DFT results

Bi2InSb3Te9 [P3m1], neutral vacant Te site (site 4 of 9), 45-atom supercell
functional: r2SCAN+D3(BJ)
mean outward NN displacement Δr around the defect: -0.151 Å
largest displacement of a host atom: 0.442 Å

CdGa2GeO6 [C2/c]
functional: HSE06
remark: doubtful: it includes the strain energy of another functional's geometry
formation enthalpy: -1.72 eV per atom

TaCuZn2 [P4mm]
functional: HSE06
mean density of states in a window of roughly ±0.4 eV centred on EF: 0.318 states/eV per atom

Sc3S2 [R-3m]
functional: optB86b-vdW
remark: doubtful: it includes the strain energy of another functional's geometry
formation enthalpy: -1.66 eV per atom

Ni7Cu2 [P-62m], (10-10) face, 11.7 Å thin film
functional: r2SCAN
specific surface energy: 1.91 J/m^2

ScZr2Fe, (001)-cut slab, around 8 Å in thickness, indices relative to the ordered structure's axes, outermost Fe exchanged for Mn
functional: PBEsol
theoretical band gap Eg: 0.00 eV

Cr3Si [Pm-3n]
functional: HSEsol
mean density of states in a window of roughly ±0.4 eV centred on EF: 0.487 states/eV per atom

Cd2Zn2SSe3 [Amm2], neutral vacant Cd site, 32-atom supercell
functional: RS-DDH
remark: doubtful: the moment doesn't fit the electron count, so bands are partly filled on this k-mesh
theoretical largest energy gap near the Fermi level: 1.327 eV
theoretical ε(lowest unoccupied) − ε(highest occupied): 0.000 eV
total magnetization of the cell: 1.25 μB
highest spin moment of any atom: 0.255 μB

Pb3SnSeTe3 [R3m], substitutional I impurity at the Te site (site 1 of 3), site fraction 1/12
functional: r2SCAN
lattice parameter a: 4.559 Å
c lattice constant: 44.20 Å
doped-site bond distance d_avg, averaged over the 6 nearest neighbours: 3.399 Å
relative change in volume per atom: 0.953 %

V4Rh4Co [I4/mmm], (001) face, 7.3 Å thin film
functional: optB88-vdW
electron work function: 4.30 eV

Ti2Ta2Co [I4/mmm], neutral Co-on-Ta antisite, 25-atom cell
functional: optB86b-vdW
remark: doubtful: the average over energy may be far from the value at the Fermi level itself, and can even change the other way
mean density of states in a window of roughly ±0.4 eV centred on EF: 1.071 states/eV per atom

chalcopyrite ZnSiAs2 [I-42d], substitutional Ga impurity at the Si site, 25% Ga substitution
functional: HSE06
theoretical largest energy gap near the Fermi level: 1.637 eV
theoretical ε(lowest unoccupied) − ε(highest occupied): 0.000 eV
observed: undoped ZnSiAs2 (chalcopyrite, I-42d): band gap = 1.7 eV (300 K, direct)

TiNbMo4 [Cmmm], (100) surface, 8.9 Å film
functional: r2SCAN+SOC
mean density of states in a window of roughly ±0.2 eV centred on EF: 0.831 states/eV per atom

Zr2GaC [R3m], (11-20) face, 6.6 Å thin film
functional: HSE06
electron work function: 2.61 eV

BaCo2Ge2 [I4/mmm], (100) face, 7.9 Å thin film
functional: SevenNet-0 (machine-learned potential)
specific surface energy: 0.51 J/m^2

AgCu2AuSn2 [Cmcm], (010) surface, 6.3 Å film
functional: HISS
remark: doubtful: it includes the strain energy of another functional's geometry
specific surface energy: 0.54 J/m^2